First-principles data

[PBEsol] tin telluride Sn3Te4 (#12): lowest optical phonon at the zone centre (negative if imaginary) = 33.98 cm⁻¹
[r2SCAN] intermetallic Co8Cu (#139): net moment = 1.6 μB/atom
[PBEsol] AgZnIn2 (R-3m): lowest optical phonon at the zone centre (negative if imaginary) = 51.20 cm⁻¹
[HISS+SOC] intermetallic La4IrRh3Au2 (#8), under uniaxial strain of +1.5% in the [100] direction: density of states within about 0.2 eV of the Fermi level = 0.463 states/eV per atom
[B1WC] cesium manganese fluoride Cs2MnF6 (#164), ε_biax = +2% in the (0001) plane: largest spin moment on one atom = 2.818 μB
[rVV10] tin fluoride SnF4 (#15): theoretical smallest direct gap = 2.754 eV
[HSE03] Cu2HfZr2S8 (C2/m): theoretical band gap = 0.0 eV
[LDA] lead zinc telluride PbZnTe2 (#160), ε_biax = +1% in the (0001) plane: volume = 33 Å³/atom